{"formula": "gaseous AlH2(vinyl)", "case": "name: dihydrido(vinyl)aluminium", "xc": "binary-encounter-Bethe (BEB) theory on G0W0 levels//ωB97X-D3(BJ)", "remark": "not checked against measurements", "k_ion (Maxwellian electrons, k_BT = 2 eV) [m³/s]": 2.6e-16, "k_ion (Maxwellian electrons, k_BT = 3 eV) [m³/s]": 2.2e-15, "k_ion (Maxwellian electrons, k_BT = 5 eV) [m³/s]": 1.4e-14, "k_ion (Maxwellian electrons, k_BT = 10 eV) [m³/s]": 7.2e-14}
{"formula": "an O vacancy near the interface of HfO2 on Ga-terminated GaAs(001)", "case": "4.4 Å into the amorphous HfO2 from interface 2, the lower cation-terminated (001) face of GaAs against HfO2, at a site bonded to 3 Hf", "xc": "HSE", "remark": "one site in one model", "total spin magnetization in charge state +1 [μB]": 1, "shortest Hf-Hf distance across the vacancy in charge state +1 [angstrom]": 3.29, "max. Hirshfeld spin per atom (Hf, q = +1) [μB]": 0.29}
{"formula": "electron ionization of gaseous Mn(NH2)(CO)3 with neutral loss of Mn(NH2)(CO)2 to leave CO⁺ and 2 free electrons", "xc": "PBE0-D3(BJ)//ωB97X-D3(BJ)", "remark": "not checked against measurements; a ground state's spin is unsure", "0 K thermochemical threshold energy [eV]": 15.00}
{"formula": "gas-phase dissociation TePhCl → TeCl + Ph", "xc": "PBE0-D3(BJ)//ωB97X-D3(BJ)", "remark": "not checked against measurements", "bond dissociation energy at 0 K [eV]": 2.67}
{"formula": "the gas-phase abstraction Al(CH3CH(CH3)O)(CH3)2 + O → Al(CH3CH(CH2)O)(CH3)2 + OH", "xc": "ωB97X-D3(BJ)", "Hirshfeld charge q(Al) in the first product [e]": 0.60, "O-H bond length in the second product (bond formed by the reaction) [angstrom]": 0.98, "Mayer bond order (MBO) of the newly formed O–H bond in the second product": 0.99, "q(O) (Hirshfeld, second product) [e]": -0.17}
{"formula": "zinc-blende GaAs", "case": "C–As complex (C_As–As_Ga), ground-state structure at each charge state q", "xc": "DD-r2SCAN", "relaxation volume in charge state -1 with the Fermi level at the valence band maximum [Å³]": -15.9, "Ω_rel for q = -1 with E_F at the conduction-band minimum [Å³]": -34.1, "linear strain dependence of the formation energy under in-plane biaxial tension on (001), defect charge -1, Fermi level pinned at the valence band edge [meV/%]": 85, "dE_f/dε for uniaxial stress ∥ [110] (ε > 0 in tension, q = -1, E_F = E_VBM, min. over orientations) [meV/%]": 34, "max. dE_f/dε over orientations (uniaxial stress ∥ [110], tensile ε > 0, q = -1, E_F = E_VBM) [meV/%]": 50}
{"formula": "m-ZrO2", "case": "Si–C complex (Si_Zr–C_O), ground-state structure at each charge state q", "xc": "r²SCAN", "remark": "not checked against measurements", "trap level E_t − E_v (3+/2+) [eV]": 2.07, "pressure coefficient of the (+3/+2) charge transition level with respect to the valence band edge [meV/GPa]": -14, "shift per unit pressure of the (+3/+2) trap depth measured from the conduction band edge, E_C − E_T [meV/GPa]": 15}
{"formula": "amorphous In-Ga-Zn oxide (In:Ga:Zn = 5:1:3)", "case": "Zn atom (bonded to 5 O; 2.85 Å from the defect) at interstitial H (charge -1; as a hydroxyl; nearest metals Zn at 2.5 Å, Zn at 2.8 Å, In at 2.8 Å, In at 2.8 Å and Zn at 2.8 Å)", "xc": "r²SCAN", "remark": "not checked against measurements; a learned potential made the glass; it may ionize in a larger cell; metals trap two of the electrons, and in HSE06 such forms are almost never as stable as charge +1; includes a lasting rearrangement of the glass; without the cell's charged background, about 0.2 eV higher per unit of positive charge; with the core hole its sign may differ", "initial-state chemical shift of the Zn 1s binding energy from its mean in the defect-free film [eV]": -0.37, "initial-state Zn 1s core-level shift (CLS) from the same atom's binding energy in the pristine structure [eV]": 0.05}
{"formula": "gas-phase insertion WH2Cp2 + GeH2 → WH(GeH3)Cp2", "xc": "PW6B95-D3(BJ)//ωB97X-D3(BJ)", "remark": "the same calculation in ωB97M-V missed its lab check on transition metals' reaction enthalpies", "ΔH_rxn at 298 K [kJ mol⁻¹]": -203.3}
{"formula": "(0001) face of AlN with three quarters of its outermost aluminum atoms bound to OH and the remainder to H2O", "case": "Si atom (bonded to 2 H and 2 Cl, and to O of the surface) of intact adsorbed SiH2Cl2, surface coverage 1.00 nm⁻²", "xc": "PBEsol ΔSCF on r2SCAN+rVV10 geometries", "remark": "not checked against measurements; the slab has an unscreened polarization field; the surface is metastable, as it has a lower form; at best metastable, as a reacted form is lower; a bond of the surface opens", "Si 2p3/2 binding energy shift with respect to Si bound to 2 H and 2 Cl atoms in gaseous SiH2Cl2 [eV]": -2.49}
{"formula": "amorphous ternary oxide containing gallium and zinc in a mole ratio of 2 to 1", "case": "O atom (bonded to 1 Ga and 3 Zn; 3.51 Å from the defect) at interstitial H (charge +1; as a hydroxyl; nearest metals Ga at 2.4 Å, Zn at 2.5 Å, Ga at 2.6 Å, Ga at 3.0 Å and Ga at 3.1 Å)", "xc": "r²SCAN", "remark": "such values missed their lab check; a learned potential made the glass; the sign means little, as η is near 1", "¹⁷O NMR quadrupolar coupling parameter C_Q [MHz]": 2.90, "quadrupolar asymmetry parameter η_Q": 0.93}
{"formula": "diamond cubic Si", "case": "S–Ge complex (S_Si–Ge_Si), μ_tot(q = +1) = 1 μB, μ_tot(q = 0) = 0 μB", "xc": "HISS", "remark": "such barriers missed their lab check, and real ones can be far lower", "classical activation energy for electron capture at charge +1, from the CC diagram [eV]": 0.19, "ΔE_b for e⁻ capture (Marcus), initial charge state +1 [eV]": 0.08}
{"formula": "α-cristobalite SiO2(101) with 4.9 single silanols per nm²", "case": "reaction O-Ge(OEt)3* + H2O → O-Ge(OH)(OEt)2* + EtOH (co-reactant's ligand exchange; following O-H* + Ge(OEt)4 → O-Ge(OEt)3* + EtOH; the grafted Ge is bonded to one O of the surface), 1.63 nm² cell", "xc": "HSE06-D3(BJ)//r2SCAN+rVV10", "slab LUMO energy relative to vacuum after the reaction step (any gaseous product removed) [eV]": -1.35}
{"formula": "wurtzite ZnS with Ca on 4.17% of the cation sites", "case": "stress-free, one quasi-random Zn46Ca2S48 cell, lowest unconstrained path found for polarization reversal in 48 formula units", "xc": "GGA-PBEsol", "remark": "not checked against measurements", "transition-state energy for polarization switching, relative to the initial polar state [meV per formula unit]": 72.4}
{"formula": "amorphous ternary oxide containing indium and zinc in a mole ratio of 1 to 2", "case": "Zn atom (bonded to 5 O; 3.23 Å from the defect) at an O vacancy (charge 0; the missing O was bonded to 2 In and 1 Zn; nearest metals In at 1.6 Å, Zn at 1.6 Å, In at 2.1 Å, Zn at 2.9 Å and Zn at 3.2 Å)", "xc": "r²SCAN", "remark": "such values missed their lab check; a learned potential made the glass; the sign means little, as η is near 1", "⁶⁷Zn quadrupolar coupling constant C_Q [MHz]": 14.7, "quadrupolar asymmetry parameter η_Q": 0.90}
{"formula": "O-covered Mo(110) (2×1, 0.5 ML, threefold hollows)", "case": "band of the symmetric Mo-O stretch of O bonded to three Mo (8 modes per cell), 1.1 nm² surface cell", "xc": "rev-vdW-DF2", "remark": "not checked against measurements", "I_IR per cell (E ⊥ surface) [km/mol]": 35}
{"formula": "amorphous InGaZnO4 surface model (OH coverage = 6.9 nm⁻²)", "case": "band of the O-H stretch of OH bonded to Ga and In (2 modes per cell) at the reacting site before the step O-H* + AlMe3 → O-AlMe2* + CH4, 1.2 nm² surface cell", "xc": "r2SCAN+rVV10", "remark": "such values missed their lab check in r2SCAN+rVV10; one small patch, and a learned potential made the glass", "harmonic freq. (intensity-weighted avg.) [1/cm]": 3788, "anharmonic frequency (Morse estimate) [1/cm]": 3602, "ω_harm (D in place of H) [1/cm]": 2758}
{"formula": "Zn2SnO4 (P4122) with 6.25% Zr substitution for Zn (1.5×10²¹ cm⁻³)", "case": "neutral dopants periodically arranged on sites of symmetry 2 with 6-fold oxygen coordination, undoped lattice constants from r2SCAN, SOC omitted", "xc": "HSE06 on r2SCAN geometries", "remark": "not checked against measurements; another form is close in energy, and other methods may prefer it", "ΔE on doping of the lowest split VBM level [eV]": -0.434, "spectral weight of the lowest sublevel of the split valence band edge [%]": 9, "valence band edge shift due to doping (second split component from the bottom) [eV]": -0.098, "spectral weight (SW) of the second lowest of the levels split from the top of the valence band [%]": 47, "ΔE on doping of the third-lowest level into which the VB edge splits [eV]": 0.023, "weight of the third-lowest level split from the VBM [%]": 26}
{"formula": "alpha-Al2O3", "case": "H–Hf complex (H_i–Hf_Al), ground-state structure at each charge state q", "xc": "DD-r2SCAN", "remark": "the supercell may bias an open shell's anisotropy; not checked against measurements", "linear strain dependence of the formation energy under in-plane biaxial tension on (001), defect charge -1, Fermi level pinned at the valence band edge [meV/%]": -625, "dE_f/dε for uniaxial stress ∥ [100] (ε > 0 in tension, q = -1, E_F = E_VBM, min. over orientations) [meV/%]": -242, "max. dE_f/dε over orientations (uniaxial stress ∥ [100], tensile ε > 0, q = -1, E_F = E_VBM) [meV/%]": -206}
{"formula": "Ti(CH3CH(CH3)O)3 adsorbed on Si/Ti-terminated C54-TiSi2(131) (axes a < b < c)", "xc": "rev-vdW-DF2", "remark": "this method missed its lab check", "E_f (vs. Ti(s), CH4(g), H2O(g), H2(g)) [eV]": -1.08}
{"formula": "Sn(NMe2)4 adsorbed on a free monolayer of WS2", "case": "not dissociated, surface concentration 0.72E14 cm-2", "xc": "rev-vdW-DF2//r2SCAN+rVV10", "remark": "not checked against measurements", "adsorption energy, negative when adsorption is favourable [eV]": -0.70}
{"formula": "Ti substituting for Ru at the Σ9 (221)[1-10] symmetric tilt grain boundary in CsCl-type RuAl", "case": "1.25 solute atoms per nm²", "xc": "GGA-PBEsol", "remark": "not checked against measurements", "segregation energy relative to the equivalent site in bulk RuAl (negative if bound), most stable site [eV]": -0.96}
{"formula": "p(2×2)-O on Ru(0001) at a quarter monolayer in hcp hollows", "case": "band of the C-H stretch of CH2 bonded to C and Ru (the higher in wavenumber of 2 such; one mode per cell) at the reacting site after the step Pt(MeCp)Me3 → C9H15Pt* + H* (Pt(MeCp)Me3 dissociates at a C-H bond of the ring's methyl), 1.0 nm² surface cell", "xc": "rev-vdW-DF2", "remark": "the product may have lower forms", "average length of the stretching bonds [angstrom]": 1.103}
{"formula": "4H-SiC", "case": "Ru atom occupying a Si lattice site (Ru_Si), 4H polytype, charge -1, spin 1/2, on the hexagonal site of Si, about Cs symmetry, nucleus: Si with 4 C at 1.85 to 1.90 Å, 3.09 Å from the atom with the most spin, mean of 2 alike", "xc": "DD-PBE0 on HSE06 geometries", "N↑ − N↓ in the atom's Voronoi cell [electrons]": 0.039}
{"formula": "hydroxyl-covered hexagonal La2O3(0001) bearing 10.0 OH groups per square nanometer", "case": "O atom (in C5H7O2; bonded to C, and to La of the surface) of reacted acetylacetone (enol) (split into C5H7O2 (on La) and H (on O)), surface coverage 0.83 nm⁻²", "xc": "PBEsol ΔSCF on r2SCAN+rVV10 geometries", "remark": "its lab check passed, but had no case like this; one of several forms of this termination; the surface is metastable, as it has a lower form; other products may be lower; a little less sure, as it converged slowly", "O 1s binding energy (referenced to the vacuum level of the adsorbate-free surface, calibrated to one measured line) [eV]": 535.13}
{"formula": "CHCH2NH2* → CCH2NH2* + H* on Co/Si-terminated CoSi2(110)", "xc": "optB88-vdW//rev-vdW-DF2", "remark": "not checked against measurements", "energy change of the surface reaction, each species adsorbed on its own [eV]": 0.82}
{"formula": "CCCC on (010)-oriented ScSi with a mixed Sc/Si terminating layer (crystal axes chosen so that c < a < b)", "xc": "rev-vdW-DF2", "shortest C–Sc bond length between adsorbate and surface [angstrom]": 2.29, "longest C–C bond in the adsorbed species [angstrom]": 1.36}
{"formula": "amorphous ternary oxide containing indium and gallium in a mole ratio of 1 to 5", "case": "O atom (bonded to 3 Ga; 3.80 Å from the defect) at an O vacancy with one H 2.2 Å away (charge -1; as H on metal; the missing O was bonded to 3 Ga; the metals nearest to the vacant site are Ga at 1.5 Å, Ga at 1.6 Å, Ga at 2.2 Å, In at 3.2 Å and Ga at 3.4 Å)", "xc": "r²SCAN", "remark": "not checked against measurements; a learned potential made the glass; metals trap two of the electrons, and in HSE06 such forms are almost never as stable as charge +1; without the cell's charged background, about 0.2 eV higher per unit of positive charge; with the core hole its sign may differ", "initial-state chemical shift of the O 1s binding energy from its mean in the defect-free film [eV]": -0.34, "initial-state O 1s core-level shift (CLS) from the same atom's binding energy in the pristine structure [eV]": 0.01}
{"formula": "an extra Au atom in amorphous Ti47N33O20", "case": "relaxed from the largest voids, mean over sites", "xc": "RPBE on r2SCAN geometries", "remark": "the same calculation in r2SCAN missed its lab check; a learned potential made the glass; other atoms move most in some hops; single hops understate the barrier to diffusion", "smallest single-jump activation barrier [eV]": 1.47, "saddle-point solution energy of the lowest-barrier hop vs. bulk Au [eV]": 3.25}
{"formula": "gaseous PdF(acac)", "case": "name: (acetylacetonato)fluoropalladium", "xc": "binary-encounter-Bethe (BEB) theory on G0W0 levels//ωB97X-D3(BJ)", "remark": "not checked against measurements", "k_ion (Maxwellian electrons, k_BT = 2 eV) [m³/s]": 4.8e-16, "k_ion (Maxwellian electrons, k_BT = 3 eV) [m³/s]": 3.9e-15, "k_ion (Maxwellian electrons, k_BT = 5 eV) [m³/s]": 2.6e-14, "k_ion (Maxwellian electrons, k_BT = 10 eV) [m³/s]": 1.4e-13}
{"formula": "surface reaction CH3CHCH2N(CH3)CH3_ads → CH3N(CH3)CH2CHCH2_ads + H_ads on NiSi(010) terminated by both Ni and Si atoms (axis convention b < a < c)", "xc": "r2SCAN+rVV10//rev-vdW-DF2", "remark": "the same calculation in rev-vdW-DF2 missed its lab check", "barrier height from the adsorbed reactant to the transition state [eV]": 1.62}
{"formula": "the gas-phase protolysis Ta(CH3)Cl4 + HCl → TaCl5 + CH4", "xc": "transition-state theory with Eckart tunneling on ωB97M-V//ωB97X-D3(BJ)", "remark": "this method missed its lab check on rates", "log10 of the high-pressure-limit rate constant (cm³ molecule⁻¹ s⁻¹) at 100 °C": -18.8, "log10 of the high-pressure-limit rate constant (cm³ molecule⁻¹ s⁻¹) at 200 °C": -17.7, "log10 of the high-pressure-limit rate constant (cm³ molecule⁻¹ s⁻¹) at 300 °C": -16.9, "log10 of the high-pressure-limit rate constant (cm³ molecule⁻¹ s⁻¹) at 400 °C": -16.4}